First-principles data

[r²SCAN] B-Ta2O5, copper-on-tantalum substitution: nearest-neighbor Cu-O distance (charge state -4) = 1.99 Å, off-center displacement of Cu (charge state -4) = 0.05 Å
[DD-RSH-CAM] HfO2 (Pca21), Cu on Hf's site (remark: this charge state isn't settled): nearest-neighbor Cu-O distance (charge state +5) = 1.76 Å, off-center displacement of Cu (charge state +5) = 1.08 Å
[DD-RSH-CAM] corundum-type Ga2O3, copper interstitial: nearest-neighbor Cu-O distance (charge state +3) = 1.93 Å, nearest-neighbor Cu-O distance (charge state +2) = 1.96 Å, nearest-neighbor Cu-O distance (charge state +1) = 2.07 Å
[DD-RSH-CAM] ferroelectric LiNbO3 (R3c), copper interstitial (remark: the guest may have taken a host atom's site): nearest-neighbor Cu-O distance (charge state +4) = 1.93 Å, nearest-neighbor Cu-O distance (charge state +3) = 1.97 Å, nearest-neighbor Cu-O distance (charge state +2) = 1.99 Å, nearest-neighbor Cu-O distance (charge state +1) = 2.04 Å, nearest-neighbor Cu-O distance (charge state 0) = 2.04 Å